DFT results

- ordered Hf$_{0.5}$Zr$_{0.5}$O$_2$ [Pc], native O interstitial, net spin 1 μB at charge +1 and 0 μB at charge 0: DD-r2SCAN + one-dimensional multiphonon theory with HSE06 coupling (remark: one charge is never the lowest (negative U); the carrier changes its orbital on the way; the host also self-traps holes; from an extrapolated curve; depends on where the coupling is taken; such values missed their lab check badly, and real capture can be far faster) hole-capture cross section of the 0 charge state at room temperature, direct multiphonon process 6e-16 cm²
- bixbyite diindium trioxide [Ia$\bar{3}$], complex formed by substitutional Zr on the In site and F in an interstitial position, charge +1, spin 1/2, on the In site with 6 O at a mean 2.19 Å, about C1 symmetry: r2SCAN on HSE06 geometries (remark: a lower, rearranged state exists) combined contribution of all fluorine atoms to the net spin magnetisation 0.08 electrons, combined contribution of all indium atoms to the net spin magnetisation -0.01 electrons, combined contribution of all oxygen atoms to the net spin magnetisation 0.95 electrons, combined contribution of all zirconium atoms to the net spin magnetisation -0.01 electrons
- baddeleyite (zirconium(IV) oxide), complex formed by substitutional C on the O site and substitutional N on the O site, charge 0, spin 1/2, on the O site with 4 Zr at a mean 2.21 Å and the O site with 3 Zr at a mean 2.09 Å, about C1 symmetry, nucleus: Zr with 5 O at 2.03 to 2.46 Å, 1 C at 2.13 Å and 1 N at 2.15 Å, 2.15 Å from the atom with the most spin: DD-PBE0 on HSE06 geometries (remark: this charge is never the stable one; the isotropic part lacks core polarization) axial hyperfine parameter b of ⁹¹Zr (defined by A∥ = a + 2b) -0.65 MHz
- amorphous HfO$_2$ on an amorphous InGaZn$_4$O$_7$ substrate, Hf atom (bonded to 5 O at 2.03 to 2.22 Å and 1 N at 2.34 Å; bonded to the added N; 0.4 Å into the amorphous HfO2 from the interface) at an O vacancy with added N (charge +1; 0.2 Å into the amorphous HfO2 from the interface) in a stack: r2SCAN ΔSCF on HSE06 geometries (remark: atoms' shifts narrowly missed their lab check; one small model of the interface; the frozen core made Hf's shifts 21% too large in test molecules) Hf 4f core-level shift with respect to the mean binding energy in the interior of a-HfO$_2$ without the defect 0.14 eV
- (111) surface of iridium with 25% of its fcc hollows occupied by oxygen in a 2×2 superstructure, surface Ir atom (bonded to 9 Ir, and to Cl and Nb of the adsorbate; 1.2 Å below the adsorbate-free surface's top heavy atom) beside reacted NbCl5 (split into Cl4Nb (on Ir and O) and Cl (on Ir)), coverage 0.98 per nm²: r2SCAN on r2SCAN+rVV10 geometries (remark: other products may be lower) net Bader charge of the iridium atom in the ground state 0.05 e, final-state Bader charge of Ir, including the core-hole charge -0.11 e
- aqueous conversion of [CeO(C2H5NO2)(H2O)5]²⁺ (pentagonal bipyramidal, singlet, ligand bound by 1 carboxyl O, protonated at amine N) to [CeO(C2H5NO2)(H2O)4]²⁺ (pentagonal bipyramidal, singlet, ligand bound by 2 carboxyl O, protonated at amine N), balanced by liquid water; ligand, in any protonation state: glycinate: ωB97M-V/SMD//B3LYP-D4 with no outer waters (remark: not checked against measurements) standard Gibbs energy change at 25 °C -7.5 kJ/mol
- amorphous gallium-zinc oxide (2:1 Ga:Zn), O atom (bonded to 2 Ga and 1 Zn; to 2 Ga and 2 Zn without the defect; 3.75 Å from the defect) at an O vacancy holding one H (charge -1; as H on metal; the missing O was bonded to 2 Ga and 1 Zn; nearest metals Ga at 1.7 Å, Zn at 2.0 Å, Ga at 2.5 Å, Zn at 3.0 Å and Ga at 3.1 Å): r2SCAN (remark: such values missed their lab check; a learned potential made the glass; metals trap two of the electrons) ¹⁷O quadrupole coupling C_Q (eQV_zz/h) 3.58 MHz, η$_Q$ 0.58
- h-boron nitride [P6$_3$/mmc], complex formed by substitutional Al on the B site and antisite N on the B sublattice, at the measured lattice, charge -1, spin 1/2, about C1 symmetry, nucleus: N with 3 B at 1.43 to 1.48 Å, 1.48 Å from the atom with the most spin, the higher in isotropic coupling's size of 2 such: r2SCAN on HSE06 geometries (remark: this charge is never the stable one; a lower, rearranged state exists) ¹⁴N nuclear quadrupole coupling constant -0.53 MHz, atomic spin population (Voronoi partitioning) 0.044 electrons
- ordered Mg$_{0.5}$Zn$_{0.5}$Se [P$\bar{4}$m2], substitutional Gd on the Zn site, an ordered alloy: DD-RSH-CAM nearest-neighbour distance d$_{NN}$ of Gd (neighbour: Se), charge -1 2.74 Å, Gd dopant offset from the lattice site at q = -1 0.27 Å
- Co diffusion along the (11-23)[1-100] symmetric tilt grain boundary in hcp Ru: PBEsol (remark: the same calculation in r2SCAN missed its lab check) relative energy of substitutional Co, referenced to the most stable Co state there 0.00 eV, energy of the Co–vacancy complex on Ru sites above the most stable Co configuration there 1.75 eV, relative energy of the Co interstitial or interstitialcy, referenced to the most stable Co state there 1.07 eV
- AlH(CH$_3$)* on Ti-precovered Al-terminated γ-TiAl(110) (19.0 Ti per nm²), 1.37 nm² cell: rev-vdW-DF2 (remark: the surface itself rearranges; the layer rearranges into a lower form than its reference; an adsorbed state may be short-lived) work function change upon adsorption, ΔΦ -0.06 eV, upper end of the adsorbate's harmonic vibrational spectrum 2883 1/cm
- wurtzite aluminium nitride [P6$_3$mc], complex formed by substitutional B on the Al site and substitutional S on the N site, charge +1: r2SCAN mean Bader charge on 2 Al atoms at 3.7 Å from the defect centre 2.40 e
- MgSiO$_3$ glass, reaction Mg-O + H2 → Mg-H + H-O of one molecule with one Mg-O bond, at one 2.03 Å bond picked as typical, with the attacked Mg bonded to 5 O, and the leaving O to 1 Si and 2 Mg at angles of 121° and 124° to the bond: r2SCAN+rVV10 (remark: a learned potential made the glass) zero-point correction ΔE$_{ZPE}$ for the intact molecule adjacent to the bond before reaction (vs. isolated molecule and pristine glass) 0.18 eV
- the aqueous cleavage of the Si-N bond of Si(NH2)2(OH)-N(SiH3)2 (a cluster model of silicon nitride) by HF with H3PO4, 3 further explicit waters, etchant at 1 mol/L, its parts already together, associative path: LC-ωPBE-D3(BJ)/SMD//B3LYP-D4 (remark: this method missed its lab check) relative Gibbs energy of TS4 (Si-O bond breaking, 25 °C, separated reactants set to zero) -55.5 kJ/mol, Gibbs free energy of the fourth intermediate (adduct) relative to the separated reactants at 25 °C -75.9 kJ/mol, Gibbs energy of the fifth transition state relative to the separated reactants (Si-O forms, 25 °C) -53.2 kJ/mol, Gibbs free energy of the fifth intermediate (adduct) relative to the separated reactants at 25 °C -81.0 kJ/mol, Gibbs energy of the sixth transition state relative to the separated reactants (2 H transfers, 25 °C) -58.4 kJ/mol, free energy of the sixth intermediate, an adduct, with respect to the isolated reactants at 25 °C -81.2 kJ/mol
- beta-gallium sesquioxide [C2/m], complex formed by substitutional In on the Ga site and the Ga vacancy, charge -1, spin 1, on the Ga site with 4 O at a mean 1.84 Å and the Ga site with 6 O at a mean 2.00 Å, about Cs symmetry, nucleus: O with 4 Ga at 1.87 to 2.09 Å, 2.74 Å from the atom with the most spin, mean of 2 alike: HSE06 ¹⁷O A-tensor eigenvalue of smallest magnitude 0.09 MHz, intermediate-magnitude principal value of the ¹⁷O hyperfine tensor 0.10 MHz, ¹⁷O A-tensor eigenvalue of largest magnitude -6.95 MHz, core correction A$_{1c}$ to the ¹⁷O Fermi-contact hyperfine coupling 1.82 MHz
- amorphous indium-gallium oxide (1:1 In:Ga), O atom (bonded to 2 In and 1 Ga; 3.17 Å from the defect) at an O vacancy with one H 2.1 Å away (charge -1; as H on metal; the missing O was bonded to 1 In and 2 Ga; the metals nearest to the vacant site are Ga at 1.4 Å, In at 1.7 Å, Ga at 2.5 Å, Ga at 3.4 Å and Ga at 3.4 Å): r2SCAN (remark: such values missed their lab check; a learned potential made the glass; the structure isn't a minimum in HSE06; metals trap two of the electrons, and in HSE06 such forms are almost never as stable as charge +1) ¹⁷O quadrupole coupling C_Q (eQV_zz/h) 5.04 MHz, η$_Q$ 0.31